Q: What does DFT-LDA give for CrPt2Al (space group P4/mmm) (remark: doubtful: it includes the strain energy of another functional's geometry)?
A: The formation energy from the elements is -0.5 eV atom⁻¹.

Task: estimate the HISS result for the (010) ZnHgSe<sub>2</sub> surface (space group Cm) (t<sub>film</sub> = 10.3 Å).
Answer: electron affinity χ 4.3 eV

Task: estimate the HSE result for CoTl2GeO6 (space group R3).
Answer: largest local spin magnetic moment μ<sub>spin</sub> 2.722 Bohr magnetons

Task: estimate the rev-vdW-DF2 result for SnRh<sub>3</sub> (space group Pm-3m).
Answer: density of electronic states g(E) within roughly 0.2 eV on either side of the Fermi level 1.076 states/eV per atom and mean Fermi velocity ⟨v<sub>F</sub>⟩ 3.177 10⁵ m/s

Q: What does HISS give for a sheet of Au<sub>3</sub>TlO<sub>6</sub> (space group C2/m) (1-layer)?
A: The ionization potential is 8.1 eV.

Task: estimate the HSE result for the (100) Ti<sub>8</sub>Si surface (space group I4/mmm) (t<sub>film</sub> = 8.6 Å).
Answer: work function Φ 3.7 eV

Q: What does r2SCAN-L give for AlCdZnAgS<sub>4</sub> (space group I-4)?
A: The electron band mass is 0.21 m0.

Q: What does r²SCAN give for arsenic on the silicon site (13-fold site) in Zr<sub>5</sub>Si<sub>4</sub> (space group P6<sub>3</sub>/mcm) (substituted fraction x = 1/16)?
A: The cell length a is 8.229 angstrom, the unit cell dimension c is 5.643 angstrom, the average distance from the impurity site to the 13 nearest atoms is 3.076 angstrom and the lattice volume change on a per-atom basis is 0.017 %.